Simulation summary

* Sr2V0.25Ti0.75O4 (I4/mmm), random alloy: r2SCAN+U average V–O nearest-neighbor distance 1.93 Å, average Ti–O nearest-neighbor distance 1.96 Å
* Ca$_x$Sr$_{1-x}$SiO$_3$ (x = 0.75) (P-1, no. 2), substitutionally disordered alloy: DFT (r2SCAN) average Ca–O nearest-neighbor distance 2.46 Å, average Sr–O nearest-neighbor distance 2.57 Å
* BaPtGe1.5Si1.5 (I4mm), random alloy: DFT (r2SCAN) average Pt–Ge nearest-neighbor distance 2.56 Å, average Pt–Si nearest-neighbor distance 2.47 Å, ⟨d$_{NN}$(Ge–Ge)⟩ 2.73 Å, average Ge–Si nearest-neighbor distance 2.69 Å, ⟨d$_{NN}$(Si–Si)⟩ 2.62 Å
* Ba$_{1.476}$Ca$_{1.524}$SnO (Pm-3m, no. 221), substitutionally disordered alloy: r2SCAN+rVV10 average Ba–O nearest-neighbor distance 2.71 Å, average Ca–O nearest-neighbor distance 2.45 Å